{"formula": "hydroxylated α-cristobalite SiO2(101) (single silanols, 4.9 OH/nm²)", "case": "surface O atom (bonded to Si, and to Zr of the adsorbate; 0.3 Å below the adsorbate-free surface's top heavy atom) beside the adsorbed product of the step O-Zr(C5H5)(NMe2)2* + NH3 → O-Zr(C5H5)(NH2)(NMe2)* + HNMe2 (earlier: ZrCp(NMe2)3 binds at O-H and loses NMe2 as HNMe2), coverage 0.61 × 10¹⁴ cm⁻²", "xc": "r2SCAN on r2SCAN+rVV10 geometries", "remark": "the product may have lower forms", "Bader charge of O (ground state) [e]": -1.49, "Bader charge of O (with the core hole, counting its charge) [e]": -0.85}
{"formula": "baddeleyite-type HfO2", "case": "(Sn_{Hf}–Sn_{Hf}) defect complex, charge 0, atom: O with 2 Sn at 2.04 to 2.11 Å and 1 Hf at 2.07 Å, 2.0 Å from the defect", "xc": "r2SCAN", "Bader charge of O (ground state) [e]": -1.29, "change in the Bader charge of O (from the perfect crystal) [e]": 0.00}
{"formula": "a-InGaZnO4 (6.9 OH/nm²)", "case": "surface O atom (bonded to Ga and In, and to Al of the adsorbate; 1.2 Å below the adsorbate-free surface's top heavy atom) beside the adsorbed product of the step O-H* + AlMe3 → O-AlMe2* + CH4, coverage 0.86 × 10¹⁴ cm⁻²", "xc": "r2SCAN on r2SCAN+rVV10 geometries", "remark": "one small patch, and a learned potential made the glass; the surface is metastable, as it has a lower form; the product may have lower forms", "Bader charge of O (ground state) [e]": -1.40, "Bader charge of O (with the core hole, counting its charge) [e]": -0.83}
{"formula": "OZn", "case": "Ag_{Zn}, charge -1, atom: O with 3 Zn at 1.91 to 1.92 Å and 1 Ag at 2.30 Å, 2.3 Å from the defect", "xc": "r2SCAN", "Bader charge of O (ground state) [e]": -1.24, "change in the Bader charge of O (from the perfect crystal) [e]": 0.03}
{"formula": "bare Cu(111) surface", "case": "O atom (bonded to H and C) of intact adsorbed CF3COOH, coverage 1.14 × 10¹⁴ cm⁻²", "xc": "r2SCAN on r2SCAN+rVV10 geometries", "Bader charge of O (ground state) [e]": -1.21, "Bader charge of O (with the core hole, counting its charge) [e]": -0.79, "adsorbate's gain of Bader electrons with the core hole (which overstates the charge transfer)": 0.72}
{"formula": "monoclinic O2Zr", "sg": "P2_1/c", "case": "(Vac_{O}–Vac_{Zr}) defect complex, charge state -2, at the O site coordinated by 3 Zr at 2.05–2.16 Å", "xc": "r2SCAN", "Bader charge of O (one atom 3.1 Å from the defect's centre, the lower in value of 2 sorts there) [e]": -1.40, "Bader charge of O (one atom 3.1 Å from the defect's centre, the higher in value of 2 sorts there) [e]": -1.32, "Bader charge of Zr (one atom 3.2 Å from the defect's centre) [e]": 2.62, "Bader charge of O (one atom 3.2 Å from the defect's centre) [e]": -1.32, "Bader charge of O (one atom 3.3 Å from the defect's centre, the lower in value of 2 sorts there) [e]": -1.37, "Bader charge of O (one atom 3.3 Å from the defect's centre, the higher in value of 2 sorts there) [e]": -1.30}
{"formula": "TiN(111)/m-HfO2(001)/TiN(111) stack", "case": "O atom (bonded to 3 Hf at 1.99 to 2.11 Å; 3.3 Å into the monoclinic HfO2(001) from the electrode's outer plane) in a stack", "xc": "r2SCAN", "remark": "one small model of the interface", "Bader charge of O (ground state) [e]": -1.36, "gain of electrons on the atom with a core hole (in the bands within about 1 eV of the Fermi level)": 0.00}
{"formula": "monoclinic Ga2O3", "case": "F_{O}, charge +1, on the O site with 3 Ga at 1.84 to 1.94 Å, atom: O with 4 Ga at 1.90 to 2.06 Å, 2.7 Å from the defect", "xc": "r2SCAN", "Bader charge of O (ground state) [e]": -1.30, "change in the Bader charge of O (from the perfect crystal) [e]": 0.01}
{"formula": "Mo(110), with half a layer of O in threefold hollows (2×1)", "case": "surface O atom (bonded to 3 Mo, and to Ta of the adsorbate; 0.4 Å above the adsorbate-free surface's top heavy atom; one of 2 alike) beside reacted Ta(NMe2)5 (split into C8H24N4Ta (on Mo and O) and C2H6N (on Mo)), coverage 0.89 per nm²", "xc": "r2SCAN on r2SCAN+rVV10 geometries", "remark": "other products may be lower", "Bader charge of O (ground state) [e]": -1.21, "Bader charge of O (with the core hole, counting its charge) [e]": -0.81}
{"formula": "bare W(110)", "case": "O atom (in CO; bonded to C) of reacted tricarbonyl(2,3-dimethylbutadiene)ruthenium (split into C8H10O2Ru (on W) and CO (on W)), coverage 0.88 per nm²", "xc": "r2SCAN on r2SCAN+rVV10 geometries", "remark": "other products may be lower", "Bader charge of O (ground state) [e]": -1.14, "Bader charge of O (with the core hole, counting its charge) [e]": -0.76, "adsorbate's gain of Bader electrons with the core hole (which overstates the charge transfer)": 0.98}
{"formula": "pristine NiAl(110)", "case": "O atom (bonded to C, and to Al of the surface; one of 2 alike) of intact adsorbed Mo(CO)6, coverage 1.08 × 10¹⁴ cm⁻²", "xc": "r2SCAN on r2SCAN+rVV10 geometries", "remark": "at best metastable, as a reacted form is lower", "Bader charge of O (ground state) [e]": -1.31, "Bader charge of O (with the core hole, counting its charge) [e]": -0.84, "adsorbate's gain of Bader electrons with the core hole (which overstates the charge transfer)": 0.93}
{"formula": "hydroxyl-covered (0001) face of alpha-Al2O3 bearing 15.3 bridged OH groups per square nanometre", "case": "surface O atom (bonded to H and 2 Al, and to Hf of the adsorbate; donating 2 H bonds to O; level with the adsorbate-free surface's top heavy atom; O-Al 1.86 to 2.09 Å, O-adsorbate Hf 2.25 Å) beside the adsorbed product of the step O-H* + HfI4 → O-HfI3* + HI, coverage 0.73 × 10¹⁴ cm⁻²", "xc": "r2SCAN on r2SCAN+rVV10 geometries", "remark": "the product may have lower forms", "Bader charge of O (ground state) [e]": -1.50, "Bader charge of O (with the core hole, counting its charge) [e]": -1.11}
{"formula": "beta-N4Si3", "sg": "P6_3/m", "case": "(O_{N}–P_{Si}) defect complex, charge 0, on the N site with 3 Si at 1.73 Å, atom: O with 2 Si at 1.64 Å, part of the defect", "xc": "r2SCAN", "Bader charge of O (ground state) [e]": -1.63}
{"formula": "Ru", "sg": "P6_3/mmc", "case": "O_{i}, lowest-energy site, O coordinated by 4 Ru", "xc": "r2SCAN", "Bader charge of O [e]": -0.96, "Bader volume of O [Å³]": 7.0}
{"formula": "hydroxylated tetragonal SrTiO3(001), SrO-ended, with 3.3 OH that bridge two Sr and 3.3 lattice OH per nm²", "case": "surface O atom (bonded to H, Ti and 2 Sr; donating an H bond to O; 1.5 Å below the surface's top heavy atom; one of 4 alike)", "xc": "r2SCAN on r2SCAN+rVV10 geometries", "remark": "the real surface's full reconstruction is left out; the surface is metastable, as it has a lower form", "Bader charge of O (ground state) [e]": -1.42, "Bader charge of O (with the core hole, counting its charge) [e]": -0.88}
{"formula": "additional O atom in a-W4N", "case": "one cell, ground-state site, nearby W at 2.01, 2.02, 2.07 and 2.10 Å", "xc": "r2SCAN", "remark": "a learned potential made the glass", "Bader charge of O [e]": -1.23, "rough partial volume of O [Å³]": 6.3, "largest displacement of a host atom (one of W) [Å]": 0.33}
{"formula": "additional O atom in a-Ti35Al15N50", "case": "in one cell, at the most stable site, with nearby atoms Al 1.80, Al 1.89, Al 1.92, Ti 2.23 Å away", "xc": "r2SCAN", "remark": "a learned potential made the glass", "Bader charge of O [e]": -1.66, "rough partial volume of O [Å³]": -4.5, "largest displacement of a host atom (one of N) [Å]": 0.41}
{"formula": "Ir(111), with a quarter layer of O in fcc hollows (2×2)", "case": "surface O atom (bonded to Ir, and to C and Al of the adsorbate; 0.9 Å above the adsorbate-free surface's top heavy atom) beside reacted AlMe2(OiPr) (split into C4H10AlO (on Ir and O) and CH3 (on O)), coverage 0.98 per nm²", "xc": "r2SCAN on r2SCAN+rVV10 geometries", "remark": "other products may be lower", "Bader charge of O (ground state) [e]": -1.26, "Bader charge of O (with the core hole, counting its charge) [e]": -0.78}
{"formula": "Si(100)-(2×1) with every dimer capped by one OH and one H, the OH groups aligned on one side of the row", "case": "surface O atom (bonded to H and Si, and to Al of the adsorbate; donating an H bond to O; 0.1 Å below the adsorbate-free surface's top heavy atom) beside intact adsorbed AlCl3, coverage 0.85 × 10¹⁴ cm⁻²", "xc": "r2SCAN on r2SCAN+rVV10 geometries", "Bader charge of O (ground state) [e]": -1.60, "Bader charge of O (with the core hole, counting its charge) [e]": -0.98}
{"formula": "amorphous HfO2 MIM capacitor with W(110) electrodes", "case": "O atom (bonded to 1 W at 1.98 Å and 3 Hf at 2.16 to 2.55 Å; 2.2 Å into the amorphous HfO2 from the electrode's outer plane) in a stack", "xc": "r2SCAN", "remark": "one small model of the interface; the stack has a lower, rebuilt form", "Bader charge of O (ground state) [e]": -1.29, "gain of electrons on the atom with a core hole (in the bands within about 1 eV of the Fermi level)": -0.02}
{"formula": "clean (001)-oriented anatase-type TiO2 surface", "case": "surface O atom (bonded to 2 Ti; level with the surface's top heavy atom; one of 9 alike)", "xc": "r2SCAN on r2SCAN+rVV10 geometries", "remark": "the real surface's full reconstruction is left out", "Bader charge of O (ground state) [e]": -1.09, "Bader charge of O (with the core hole, counting its charge) [e]": -0.69}
{"formula": "bixbyite In2O3", "sg": "Ia-3", "case": "Pb on In's site, charge +1, on the In site with 6 O at 2.13 to 2.23 Å, atom: O with 1 Pb at 2.14 Å and 3 In at 2.21 to 2.26 Å, 2.1 Å from the defect", "xc": "r2SCAN", "Bader charge of O (ground state) [e]": -1.22, "change in the Bader charge of O (from the perfect crystal) [e]": 0.07}
{"formula": "bare Ge(100), with buckled dimers (p(2×2))", "case": "O atom (bonded to H and C) of intact adsorbed HCOOH, coverage 0.78 per nm²", "xc": "r2SCAN on r2SCAN+rVV10 geometries", "Bader charge of O (ground state) [e]": -1.19}
{"formula": "CdTe", "sg": "F-43m", "case": "substitutional O on the Te site at the (111) intrinsic stacking fault, net charge 0 e", "xc": "r2SCAN", "Bader charge of O (on the site nearest the fault plane) [e]": -1.20, "distance from O to its nearest atom (on the site nearest the fault plane) [Å]": 2.286, "Bader charge of O (far from the fault) [e]": -1.19, "distance from O to its nearest atom (far from the fault) [Å]": 2.285, "relaxation volume (far from the fault) [Å³]": -52.9}